the reaction N2H4* → NH2NH* + H* on Ru(0001) precovered with 1.3 (EtCp) per nm² (1.59 nm² cell) was studied in harmonic transition-state theory on RPBE//rev-vdW-DF2 (remark: any barrier to entering the layer is left out), where its log10 of the reactive sticking coefficient at 300 °C, neglecting site blocking by the layer equals -7.3. a C₃≡Si• centre near the nitrided SiO2/4H-SiC interfaces on the polar faces (0.7 Å into the 4H-SiC from interface 1, the Si face, (0001), of 4H-SiC against nitrided SiO2, total charge 0, reaction: Si• + H2 → Si-H + H) was studied in r2SCAN (remark: one path at one site in one model; the end was held apart, and is no minimum; the same calculation in HSE06 missed its lab check), where its final-state energy on the reaction path, measured from the unreacted neutral dangling bond and isolated H2 equals 0.76 eV. ZrPdGe (Pnma) (r2SCAN structure, axes b < a < c) was studied in r2SCAN + spin-orbit coupling + Boltzmann transport with a constant mean free path (remark: the same calculation in r2SCAN missed its lab check; its Fermi surface is small, so slight doping could change this greatly), where its Hall carrier concentration n_H at 295 K (from the magnitude of the mean R_H) equals 0.186 ×10²² cm⁻³ and its μ_H/λ at 295 K (mean free path λ in nm) equals 1.80 cm² V⁻¹ s⁻¹. Zn–O bond scission in Zn(OH)(H2O)2–OGa(OH)2(H2O) by the HF2⁻ ion in water (cluster model of In-, Ga-, Zn- or Sn-based oxides like IGZO or ITO) (explicit solvation by 3 extra H2O, etchant conc. 1 M, alternate mechanism to the lowest found, via initial addition of the new ligand to the metal) was studied in PBE0-D3(BJ)/SMD//B3LYP-D4 (remark: this method missed its lab check; the metal has fewer neighbors than in many solids, so may react far more easily than its film; the metal may hold too few waters; ωB97M-V's barriers on metals are below measured ones; forms with a further bridge, which can be much lower, were left out), where its overall free-energy barrier ΔG‡ (25 °C, largest climb from the reactants or any earlier minimum) equals 32.6 kJ mol⁻¹.